DFT-r2SCAN run on Be2SnGeP4 in I-4 finished: powder d = 26.9 pm/V, largest d with pump and harmonic polarised alike = 36.8 pm/V, Miller ratio = 0.040 pm/V
DFT-r2SCAN run on I-Cu2WS4 in I-42m finished: powder d = 22.2 pm/V, largest d with pump and harmonic polarised alike = 30.3 pm/V, Miller ratio = 0.149 pm/V